compound & space group & system & theory & remark & result \\
\hline
amorphous InZnO_x (In/Zn = 1/5) & - & O atom (bonded to 4 Zn; 2.79 Å from the defect) at interstitial H (charge -1; as H on metal; nearest metals Zn at 1.7 Å, Zn at 1.9 Å, Zn at 2.3 Å, Zn at 2.6 Å and Zn at 3.1 Å) & r2SCAN & not checked against measurements; a learned potential made the glass; usually not the lowest form at this charge; without the cell's charged background, about 0.2 eV higher per unit of positive charge; with the core hole its sign may differ & O 1s BE shift (initial state only) vs. mean O BE of the defect-free film 0.01 eV; defect-induced initial-state shift in the O 1s binding energy of the same atom -0.22 eV \\
Ni(CH3NC(CH3)NCH2) adsorbed on Ni-terminated δ-Ni2Si(100) (axes b < a < c) & - & - & rev-vdW-DF2 & this method missed its lab check & E$_{form}$ using solid Ni and CH$_4$, NH$_3$ and H$_2$ gases as references 3.41 eV \\
Mo(110)-(2×1) with 0.5 ML of O in threefold hollow sites & - & Cl atom (in Cl4Mo; bonded to Mo; one of 2 alike) of reacted MoCl5 (split into Cl4Mo (on Mo and O) and Cl (on Mo)), adsorbate coverage of 0.89 per nm² & r2SCAN ΔSCF on r2SCAN+rVV10 geometries & its lab check passed, but had no case like this; other products may be lower & binding energy of the Cl 2p3/2 photoemission line (zero at the Fermi level, calibrated using one measured line) 197.37 eV \\
a-InGaZnO$_4$ cooled at a rate of 270 × 10¹² K/s & - & O atom (bonded to 3 In and 1 Zn; 3.52 Å from the defect) at an O vacancy (charge +2; the missing O was bonded to 2 In and 1 Ga; nearest metals Ga at 2.1 Å, In at 2.4 Å, In at 2.8 Å, Ga at 3.5 Å and In at 3.8 Å) & r2SCAN & such values missed their lab check; a learned potential made the glass; includes a lasting rearrangement of the glass & C_Q(¹⁷O) -3.02 MHz; EFG asymmetry parameter η 0.80 \\
Mg occupying Ru sites at a symmetric tilt boundary in CsCl-type RuAl (Σ = 5, boundary plane (310), tilt axis [001]) & - & segregant areal density 3.55 nm^-2 & LAK + Landauer transport & the same calculation in r2SCAN missed its lab check on pure metals' clean boundaries; may not be converged & added area-specific resistance vs. the undoped boundary -0.25 fΩ m²; resistance-area product 2.32 fΩ m²; mean electron reflectance 75.1 %; Landauer G/A 0.3237 ×10¹⁵ S/m² \\
gaseous TaF5(PMe3)⁺ & - & doublet, in loosely held pieces, cation of: pentafluoro(trimethylphosphine)tantalum & ωB97X-D3(BJ) & - & Hirshfeld charge of the tantalum atom 1.06 e; minimum Hirshfeld charge on a single F atom -0.24 e; maximum Hirshfeld atomic charge q$_{max}$(F) -0.17 e; Ta Hirshfeld spin population 0.00; per-atom F Hirshfeld spin population 0.00 \\
OH-covered SiO$_2$ (101) surface (α-cristobalite model) with 4.9 (Si-O)3Si-OH groups per nm² & - & etch step (*NH)2(*O)SiF + H2O(g) → (*NH)(*O)SiF(OH) + *NH2 (H2O breaking the Si-N back bond; NH in place of two of the site's O neighbours), 1.63 nm^2 surface supercell & transition-state theory on ωB97M-V//r2SCAN+rVV10 with a CCSD(T) cluster correction & r2SCAN+rVV10 missed its lab check on barriers & log10 of the reaction rate per free site (s⁻¹) from the gas at 1 Torr and 25 °C -14.6; log10 of the reaction rate per free site (s⁻¹) from the gas at 1 Torr and 250 °C -7.6; log10 of the reaction rate per free site (s⁻¹) from the gas at 1 Torr and 600 °C -3.8; log10 of the kinetic constant in s⁻¹ for the adsorbed molecule passing over the barrier at 25 °C -12.5; log10 of the kinetic constant in s⁻¹ for the adsorbed molecule passing over the barrier at 250 °C -2.0; log10 of the kinetic constant in s⁻¹ for the adsorbed molecule passing over the barrier at 600 °C 3.6 \\
CH2C adsorbed on Al-terminated γ-TiAl(110) & - & - & r2SCAN+rVV10//rev-vdW-DF2 & the same calculation in rev-vdW-DF2 missed its lab check; the slab's lower magnetic state isn't used & formation energy with CH$_4$(g) and H$_2$(g) as reference states 2.27 eV \\
dissociative electron attachment to gas-phase SeO$_2$(OH) forming OH⁻ and SeO$_2$ & - & - & CCSD(T)//ωB97X-D3(BJ) & not checked against measurements & 0 K thermochemical threshold energy -0.85 eV \\
AlN (wurtzite), Ca content 12.5% and Ge content 12.5% of cation sites & - & zero stress, one Al$_{36}$Ca$_6$Ge$_6$N$_{48}$ special quasirandom structure (SQS), single-domain & PBEsol & not checked against measurements & piezoelectric stress constant e33 1.41 C/m²; piezoelectric stress constant e31 -0.56 C/m²; piezoelectric stress constant e15 -0.38 C/m²; effective e$_{31}$ of a clamped film -1.06 C/m² \\
Ga$_2$O$_3$ with an amorphous structure & - & Ga atom (bonded to 4 O at 1.83 to 1.85 Å), pristine, quenched model 4 & LAK on r2SCAN geometries & such values missed their lab check; a learned potential made the glass & ⁷¹Ga C_Q 8.7 MHz \\
gaseous SnCl(SMe2) & - & name: chloro(dimethyl sulfide)tin & ωB97M-V//ωB97X-D3(BJ) & not checked against measurements & adiabatic electron affinity for forming the anion as weakly bound fragments 0.91 eV \\
ionizing collision of an electron with a free CH$_2$FCHF molecule producing CH$_2$FCF + H⁺ + 2e & - & parent molecule: 1,2-difluoroethyl radical & ωB97M-V//ωB97X-D3(BJ) & not checked against measurements & 0 K thermochemical threshold energy 17.20 eV \\
amorphous In-Ga-Zn oxide (In:Ga:Zn = 3:2:1) & - & Ga atom (bonded to 4 O; 2.65 Å from the defect) at interstitial H (charge +1; as a hydroxyl; nearest metals In at 2.4 Å, In at 2.6 Å, Ga at 2.6 Å, Ga at 2.6 Å and Zn at 2.7 Å) & HSE06 on r2SCAN geometries & such values missed their lab check; a learned potential made the glass; the sign means little, as η is near 1 & ⁷¹Ga C_Q -13.5 MHz \\
Au substituting for Ta in amorphous Ta$_{36}$Si$_{14}$N$_{50}$ & - & averaged over the different sites & PBEsol on r2SCAN geometries & not checked against measurements; a learned potential made the glass; the glass settled further at some sites; some hops differ from the host atom's; only 1 site gave a value; sites were chosen for an easy hop of the host's atom & binding energy of the solute–V_Ta pair at neighbouring sites (positive = bound) -0.20 eV; Q − Q$_{self}$ for the vacancy hop, with Ta as the self-diffusing atom (barrier difference less binding) -0.37 eV \\
tungsten disilicide (WSi$_2$) & #139 & interstitial B (B$_{i}$) & r2SCAN & - & ΔV$_{rel}$, 225-site supercell 6.8 Å^3; minimum interatomic distance between the defect atom and Si 1.99 angstrom; Bader charge of the B defect atom -2.34 e \\